Calculated properties

AgAlSiSe4 [I-4, #82] by r2SCAN meta-GGA → electron effective mass m* 0.23 m0
SrCF [C2/m, #12] by DFT (PBEsol) → electron effective mass m* 0.88 m0
AlB4N5 [I-4m2], -1.5% biaxial strain in the (100) plane, other dimensions held by TASK → electron effective mass m* 0.47 m0
KScTe2 [P63/mmc, #194] by r2SCAN meta-GGA → electron effective mass m* 0.67 m0
RbLi3In4H4 [Pm, #6] by AK13 (remark: doubtful) → electron effective mass m* 0.27 m0
BaHfAsPO8 [Cm] by DFT (PBEsol) (remark: doubtful) → electron effective mass m* 1.56 m0
zirconium dioxide [Pca21, #29], under biaxial strain of -3% in the (010) plane by r2SCAN meta-GGA → electron effective mass m* 1.63 m0
GdYO4 [Cm, #8], lattice fixed to that of LuYO4 by HSE06 hybrid DFT → electron effective mass m* 0.95 m0
PbHg3S2Se2 [Pmm2, #25], ordered variant in Amm2 by r2SCAN meta-GGA → electron effective mass m* 0.47 m0
tetragonal lanthanum vanadate [I41/amd, #141], uniaxially strained by +2% along [100] by SOGGA → electron effective mass m* 1.20 m0
MgCd5SeTe5 [P3m1, #156] by DFT (PBEsol) → electron effective mass m* 0.07 m0
CaAgAsS4 [C2] by DFT (PBEsol) → electron effective mass m* 1.37 m0
Pb7STe6 [C2/m], +1% biaxial strain in the (001) plane, other dimensions held by DFT (PBEsol) (remark: doubtful) → electron effective mass m* 0.17 m0
C4H4N2O3 [P-1], at 6 GPa by r²SCAN+D3(BJ) → electron effective mass m* 1.59 m0
AgHgPS4 [I-4, #82] by r2SCAN meta-GGA → electron effective mass m* 0.27 m0
BaSrMgS2I2 [Cmcm, #63] by vdW-DF-cx → electron effective mass m* 0.41 m0
wurtzite CdTe [P63mc], +1.2% shear strain between [11-20] and [1-100] by r2SCAN meta-GGA → electron effective mass m* 0.09 m0 [experiment: unstrained CdTe (F-43m): electron mass = 0.1 m_e (298 K)]
ordered Sc0.2Al0.8N [Immm, #71] by MGGAC → electron effective mass m* 0.56 m0
krypton [Fm-3m, #225], under an applied pressure of 4 GPa by DFT-LDA → electron effective mass m* 0.33 m0 [experiment: Kr (solid, Fm-3m) at ambient pressure: electron mass = 0.5 m_e (from Wannier series of methyl iodide impurity, impurity absorption spectra)]
CaMg2As2O8 [R-3, #148] by r2SCAN meta-GGA → electron effective mass m* 0.42 m0
potassium thiogallate [I-42d, #122] by r2SCAN meta-GGA → electron effective mass m* 0.40 m0
CTe14 [R-3m, #166] by rVV10 → electron effective mass m* 0.17 m0
Sr4Li3AgTe4F4 [I-42m, #121], uniaxially strained by -1% along [110] by r2SCAN meta-GGA → electron effective mass m* 0.34 m0
wolframite-type magnesium tungstate [P2/c, #13], under uniaxial strain of -1.5% in the [010] direction, other dimensions fixed by r2SCAN meta-GGA → electron effective mass m* 2.53 m0
TlLiHgTe2 [I-4m2] by DFT-LDA → electron effective mass m* 0.42 m0
Mg3Se2Te [P3m1, #156] by OFR2 → electron effective mass m* 0.21 m0
Ga2Al4Sb5As [Cm] by DFT-LDA → electron effective mass m* 0.06 m0
As2TeO6 [Cmce] by r2SCAN meta-GGA → electron effective mass m* 0.56 m0
Zn2Pb2GeO8 [C2/m] by mBJ → electron effective mass m* 0.34 m0
MgCdZnSe3 [P63mc] by r2SCAN meta-GGA → electron effective mass m* 0.14 m0
Y6WO12 [R-3, #148], under uniaxial strain of +2% in the [0001] direction, other dimensions fixed by DFT (PBEsol) (remark: doubtful) → electron effective mass m* 5.03 m0
magnesium polonide [F-43m, #216] by LDA (VWN) → electron effective mass m* 0.08 m0